First-principles data

appearance of Cl⁺ from gaseous SiF3Cl under electron impact (co-products: SiF3 + 2 e⁻) / CCSD(T)//ωB97X-D3(BJ) (remark: not checked against measurements) / thermochemical onset at 0 K: 17.95 eV
AlNi (space group Pm-3m), vacancy-assisted cobalt migration, substitutional on the Ni site, paired with a Ni vacancy, chemical potentials limited by the elemental phases or spontaneous vacancy formation, competing compounds neglected / r²SCAN (remark: this method missed its lab check; an upper bound; diffusion in real samples may be far faster) / Ni-rich activation energy for diffusion via equilibrium vacancies: 4.22 eV / Al-rich activation energy for diffusion via equilibrium vacancies: 3.16 eV
β-Ga2O3 (C2/m) with Se on 2.78% of the O sites (1.6×10²¹ cm⁻³), periodic array of neutral dopants, site beside 3 Ga (1 of them tetrahedral), at the undoped r2SCAN lattice, no spin-orbit coupling / HSE06 on r2SCAN geometries (remark: not checked against measurements) / doping-induced shift of the lowest sublevel of the split valence band edge: -0.130 eV / lowest-sublevel spectral weight of the split valence band edge Ev: 49 % / energy shift upon doping of the second-lowest component of the split valence band maximum: -0.074 eV / spectral weight (SW) of the second lowest of the levels split from the top of the valence band: 27 % / shift on doping of the third-lowest level into which the valence band edge splits: 1.074 eV / spectral weight of the third-lowest level into which the valence band edge splits: 12 %
gaseous AsH2(OMe), name: methoxyarsine / r2SCAN-D4//ωB97X-D3(BJ) (remark: not checked against measurements; the ion is at best metastable) / adiabatic electron affinity: -0.17 eV / anion vertical detachment energy: 0.75 eV
a free-standing (110) film of 8 cation layers cut from cubic (fluorite, Fm-3m) CeO2, with 1 × (O replaced by 2 F) on each face per 42 Å² cell / r2SCAN+rVV10 (remark: not checked against measurements) / mean interplanar spacing of cation planes 1 and 2 over both film surfaces, indexed from each surface inwards: 1.799 Å / mean interplanar spacing of cation planes 2 and 3 over both film surfaces, indexed from each surface inwards: 1.975 Å / mean interplanar spacing of cation planes 3 and 4 over both film surfaces, indexed from each surface inwards: 1.894 Å / mean interplanar spacing of cation planes 4 and 5 over both film surfaces, indexed from each surface inwards: 1.939 Å
gas-phase reaction Si(CH3)3(OCH3) + Si(O)(OSiH3)3 → Si(CH2)(CH3)2(OCH3) + Si(OH)(OSiH3)3, second reactant: a molecular model of a non-bridging oxygen, which is an Si-O radical; surface modeled: silica / ωB97X-D3(BJ) / ΔSr(T = 298 K, P = 1 bar): 4.3 J/(mol K) / ΔZPE_rxn: -4.7 kJ mol⁻¹
hydrogenated amorphous silicon carbide (SiC:H) with 42% H (modelled as Si40C44H60), reaction Si-Si + HF → Si-F + H-Si of one molecule with one Si-Si bond, at one 2.49 Å bond picked for a low product, with the attacked Si bonded to 1 H, 2 C and 1 Si, and the leaving Si to 3 C and 1 Si at angles of 98°, 107° and 135° to the bond / r2SCAN on r2SCAN+rVV10 geometries (remark: barely checked against measurements; the glass is a bond-switching model; probably about 0.2 eV too low, to judge by coupled cluster on molecules) / transition state energy ETS (referenced to the free gas and pristine glass): 1.76 eV / ETS − E(lowest state of the molecule beside the bond): 1.97 eV
ZrO2(-111) (monoclinic, hydroxylated, bridging OH at 4.5 nm⁻²), C atom (in C4H13N2OZr; bonded to 3 H and N; one of 4 alike) of the adsorbed product of the step O-Zr(NMe2)3* + H2O → O-Zr(NMe2)2(OH)* + HNMe2 (earlier: Zr(NMe2)4 binds at O-H and loses NMe2 as HNMe2), 0.75 nm⁻² coverage / HSE06 ΔSCF on r2SCAN+rVV10 geometries (remark: not checked against measurements; the product may have lower forms) / carbon 1s binding energy minus that of carbon bonded to 3 hydrogen atoms and one nitrogen atom in gaseous Zr(NMe2)4: -0.90 eV
gas-phase reaction WCl5 + HOSiH2OSiH2OH → W(OSiH2OSiH2OH)Cl4 + HCl, second reactant: a molecular model of a pair of neighbouring silanols; surface modeled: silica / transition-state theory with Eckart tunneling on PBE0-D3(BJ)//ωB97X-D3(BJ) (remark: not checked against measurements; a proton relay through the neighboring OH wasn't searched, and can be far lower; overstated, as the saddle lies below the reactants; strong spin-orbit coupling is left out) / log10 k_HPL at 100 °C (k in cm³/molecule/s): -13.5 / log10 k_HPL at 200 °C (k in cm³/molecule/s): -14.0 / log10 k_HPL at 300 °C (k in cm³/molecule/s): -14.3 / log10 k_HPL at 400 °C (k in cm³/molecule/s): -14.5
clean (0001) facet of Ru, bis(cyclopentadienyl)ruthenium adsorbed on a full inhibitor layer of acetylacetone (enol) (bound by Hacac → C5H7O2* + ½ H2; 2.5 per nm²), 1.57 nm² supercell, gas pressure 10 Pa / transition-state theory on rev-vdW-DF2//r2SCAN+rVV10 (remark: not checked against measurements; with estimated vibrations) / log10 of the fractional coverage of physisorbed or chemisorbed intact molecules in equilibrium with the gas at 250 °C, not counting reactions: -6.4
amorphous Ga2O3, Ga atom (neighbours O at 1.87, 1.91 and 1.92 Å; H at 2.16 Å; nearest metal Ga at 2.81 Å; 1.84 Å from the defect) with the most spin in its sphere at an O vacancy holding one H (charge 0; as H on metal; the missing O was bonded to 3 Ga; nearest metals Ga at 1.8 Å, Ga at 1.9 Å, Ga at 2.1 Å, Ga at 3.1 Å and Ga at 3.3 Å) / LAK on r2SCAN geometries (remark: a learned potential made the glass; this form is never the stable one in HSE06) / s contribution to the local spin moment in the PAW sphere: 0.122 electrons / atomic p spin population (PAW sphere): 0.086 electrons / d spin density integrated over the atom's PAW sphere: 0.002 electrons
Cu native-oxide surrogate, Cu2O(100) with 5.6 bridging OH per square nanometer, reaction [C6H6N]* + MoCl5 → Cl* + [C6H6N]MoCl4 at a full inhibitor layer of aniline (bound by aniline + OH* → C6H6N* + H2O; 4.2 per nm²), less one molecule per cell,, 1.43 nm² surface unit cell / HSE06-D3(BJ)//r2SCAN+rVV10 (remark: not checked against measurements) / reaction energy to the fully separated products, referenced to the separated reactants: -0.42 eV